First-principles data

According to PBEsol, ordered Hf0.5Zr0.5SSe (C2, no. 5) has a static dielectric constant of 8.4.
According to PBEsol, InCu2ScO4 (C2/m, no. 12) (remark: doubtful) has a static dielectric constant of 11.3.